Simulation summary

Task: estimate the rev-vdW-DF2 result for Zr(C<sub>2</sub>H<sub>4</sub>)Br<sub>3</sub> on Al-terminated ZrAl<sub>3</sub>(110) with the ZrAl₃-type (D0₂₃) structure.
Answer: shortest bond from adsorbate Zr to surface Al 2.87 Å, shortest bond from adsorbate Zr to surface Zr 3.02 Å, shortest bond from adsorbate Br to surface Al 2.57 Å, shortest bond from adsorbate C to surface Al 2.05 Å, longest Zr-Br bond length within the adsorbate 2.71 Å and Zr-C bond length within the adsorbate 2.53 Å